Simulation summary

Zr₂VRu₃Si₃ [Amm2, orthorhombic], uniaxially strained by -4.5% along [100]; DFT-PBEsol; computed band-gap energy 0.00 eV
Cs₃AuTe [P6₃/mmc, hexagonal], at a pressure of 2 GPa; HSE06@PBE; computed band-gap energy 2.00 eV
rock-salt AlN; SCAN; computed band-gap energy 5.54 eV [observed: AlN (wurtzite, P63mc): band gap 6.2 eV (298 K)]
Fe₄B₃ [C2/c, monoclinic]; DFT-r2SCAN; computed band-gap energy 0.00 eV
MnCoTi₂O₆ [R3, rhombohedral]; DFT-r2SCAN (remark: not the ground state); computed band-gap energy 0.00 eV
Li₂NbBiO₆ [R-3, rhombohedral], -3% equibiaxial strain in (11-20), other strain components zero; HSE06@PBE; computed band-gap energy 3.39 eV
spinel Y₂CaS₄; HSE06@PBE; computed band-gap energy 3.64 eV
PtAu [P-6m2]; WC; computed band-gap energy 0.00 eV [observed: Au0.5Pt0.5 (alloy): band gap 0 eV (metallic, no gap)]